Calculated properties

## Nb2Pd9Zn [#123]
DFT-r2SCAN results
shortest Nb–Pd bond length: 2.68 Å
minimum Pd–Pd interatomic distance: 2.75 Å
shortest Pd–Zn bond length: 2.77 Å

## Ta2VSe4S2 [#160]
r²SCAN+rVV10 results
shortest V–S bond length: 2.42 Å
shortest Ta–Se bond length: 2.58 Å

## Pu(IO3)4 [#86]
r²SCAN+rVV10 results
shortest I–O bond length: 1.80 Å
shortest Pu–O bond length: 2.32 Å

## Ni7AlAs2 [I4/mmm]
DFT-r2SCAN results
shortest Ni–As bond length: 2.32 Å
shortest Ni–Al bond length: 2.50 Å
minimum Ni–Ni interatomic distance: 2.50 Å

## KNa2Tl3Cl6 [C2/m]
r²SCAN+rVV10 results
shortest Na–Cl bond length: 2.77 Å
shortest K–Cl bond length: 3.01 Å
shortest Tl–Cl bond length: 3.03 Å

## Rh2SnBi [#14]
DFT-r2SCAN results
shortest Rh–Sn bond length: 2.64 Å
shortest Rh–Bi bond length: 2.68 Å

## 2,4,6-trichloro-1,3,5-triazine (C3N3Cl3) [#15]
r²SCAN+rVV10 results
shortest C–N bond length: 1.33 Å
shortest C–Cl bond length: 1.71 Å

## Ca2Ir3In9 [#63]
DFT-r2SCAN results
shortest Ir–In bond length: 2.74 Å
shortest Ca–In bond length: 3.22 Å

## RbGaI2 [#166]
r²SCAN+rVV10 results
shortest Ga–I bond length: 3.33 Å
shortest Rb–I bond length: 3.60 Å

## GdCu2Sn2 [#129]
DFT-r2SCAN results
shortest Cu–Sn bond length: 2.49 Å
shortest Gd–Sn bond length: 3.31 Å

## Y2Cu3Ga [#44]
DFT-r2SCAN results
minimum Cu–Cu interatomic distance: 2.34 Å
shortest Cu–Ga bond length: 2.37 Å
shortest Y–Cu bond length: 3.01 Å

## PdAuZn6 [#123]
DFT-r2SCAN results
shortest Pd–Zn bond length: 2.70 Å
minimum Zn–Zn interatomic distance: 2.70 Å
shortest Au–Zn bond length: 2.72 Å

## Gd2Au [#62]
DFT-r2SCAN results
shortest Gd–Au bond length: 2.94 Å

## RbTa3O6(TeO3)2 [#57]
DFT-r2SCAN results
shortest Ta–O bond length: 1.85 Å
shortest Te–O bond length: 1.88 Å
shortest Rb–O bond length: 2.98 Å

## Rb2Sc2HfS6 [C2/m]
r²SCAN+rVV10 results
shortest Hf–S bond length: 2.55 Å
shortest Sc–S bond length: 2.59 Å
shortest Rb–S bond length: 3.27 Å

## MnAl2I4Br4 [C2/m]
r²SCAN+U+rVV10 results
shortest Al–Br bond length: 2.27 Å
shortest Al–I bond length: 2.57 Å
shortest Mn–Br bond length: 2.78 Å

## Na2FeGeF6 [#1]
r²SCAN+U results
shortest Fe–F bond length: 2.02 Å
shortest Ge–F bond length: 2.08 Å
shortest Na–F bond length: 2.21 Å

## C9H6O2 [#2]
r²SCAN+rVV10 results
shortest H–O bond length: 1.01 Å
shortest C–H bond length: 1.07 Å
minimum C–C interatomic distance: 1.21 Å
shortest C–O bond length: 1.24 Å

## Ce2Cu2O2TeSe [#99]
DFT-r2SCAN results
shortest Ce–O bond length: 2.36 Å
shortest Cu–Se bond length: 2.50 Å
shortest Cu–Te bond length: 2.65 Å

## leningradite PbCu3V2O8Cl2
DFT-r2SCAN results
shortest V–O bond length: 1.69 Å
shortest Cu–O bond length: 1.93 Å
shortest Pb–O bond length: 2.62 Å
shortest Cu–Cl bond length: 2.79 Å

## Cu2Pd3Se4 [#14]
DFT-r2SCAN results
shortest Cu–Se bond length: 2.40 Å
shortest Pd–Se bond length: 2.46 Å

## Eu6TaO12 [#148]
DFT-r2SCAN results
shortest Ta–O bond length: 2.00 Å
shortest Eu–O bond length: 2.22 Å

## Y6Cu5Ag [#65]
DFT-r2SCAN results
shortest Y–Cu bond length: 2.98 Å
shortest Y–Ag bond length: 3.05 Å

## La2Rh12Si7 [#174]
DFT-r2SCAN results
shortest Rh–Si bond length: 2.29 Å
shortest La–Rh bond length: 3.10 Å

## Sr2YMg9 [#166]
DFT-r2SCAN results
minimum Mg–Mg interatomic distance: 3.00 Å
shortest Sr–Mg bond length: 3.60 Å
shortest Y–Mg bond length: 3.60 Å

## CaSn3Te4 [Cmmm]
r²SCAN+rVV10 results
shortest Ca–Te bond length: 3.17 Å
shortest Sn–Te bond length: 3.18 Å

## Cr2TeSe2 [#71]
DFT-r2SCAN results
shortest Cr–Se bond length: 2.54 Å
shortest Cr–Te bond length: 2.75 Å

## Pu2ClF4 [R-3m]
DFT-r2SCAN results
shortest Pu–F bond length: 2.40 Å
shortest Cl–F bond length: 3.14 Å

## Ni3Te4 [C2/m]
DFT-r2SCAN results
shortest Ni–Te bond length: 2.58 Å

## Ca2Pd3SnGe4 [P-4m2]
DFT-r2SCAN results
shortest Pd–Ge bond length: 2.43 Å
shortest Sn–Ge bond length: 2.72 Å
shortest Ca–Ge bond length: 3.20 Å

## CeSmHo2N4 [P2/m]
DFT-r2SCAN results
shortest Ho–N bond length: 2.44 Å
shortest Ce–N bond length: 2.48 Å
shortest Sm–N bond length: 2.51 Å

## LaY2Ir7Cu2 [#166]
DFT-r2SCAN results
shortest Ir–Cu bond length: 2.59 Å
minimum Ir–Ir interatomic distance: 2.62 Å
shortest Y–Ir bond length: 3.04 Å
shortest La–Cu bond length: 3.08 Å